{"formula": "GeHf₂O₆", "sg": "No. 21", "xc": "DFT-PBEsol", "remark": "doubtful", "hole effective mass m_h* harmonically averaged over directions [mₑ]": 2.801}
{"formula": "W4S3Se5", "sg": "P3m1", "case": "Br substituting for S (site 2 of 3), 1 in 9", "xc": "PBE+D3(BJ)", "ΔE_sub [eV]": 1.85}
{"formula": "α-quartz SiO₂", "sg": "No. 154", "case": "Ge-on-Si substitution, sublattice concentration 1/9", "expt.": "undoped SiO2 (quartz, P3121): band gap 9.0 eV (approximate)", "xc": "DFT-PBEsol", "theoretical largest energy gap near the Fermi level [eV]": 5.326, "theoretical energy gap between occupied and unoccupied states [eV]": 5.326}
{"formula": "PbBe₂LiGe", "sg": "No. 129", "xc": "PET-MAD-S 1.6 (machine-learned potential)", "remark": "without LO-TO splitting", "highest optical phonon frequency at Γ [1/cm]": 541}
{"formula": "WTaC", "sg": "No. 156", "xc": "DFT-PBE", "N(E) within ~0.4 eV of E_F [states/eV per atom]": 0.362}
{"formula": "wurtzite MgO", "sg": "P63mc", "case": "(10-10) surface, 14.3 Å film", "expt.": "MgO (Fm-3m): electron affinity 1.2 eV", "xc": "HSE06@PBE", "E_vac − E_CBM [eV]": 2.20}
{"formula": "GeSiP₂", "case": "free-standing 2D crystal", "xc": "DFT-PBE", "lattice parameter along the a axis [Å]": 3.596, "lattice parameter b [Å]": 21.02, "separation of the outermost nuclei along the surface normal [Å]": 4.857}
{"formula": "Pd₂Si", "sg": "No. 189", "expt.": "a = 6.496 Å (Fe2P type (C22), Pd-rich limit), density 9.59 g/cm³", "xc": "DFT (LDA)", "lattice parameter along the a axis [Å]": 6.415, "cell length c [Å]": 3.424, "density [g/cm3]": 9.836, "average nearest-neighbour interatomic distance [Å]": 2.434, "minimum nearest-neighbour distance [Å]": 2.386}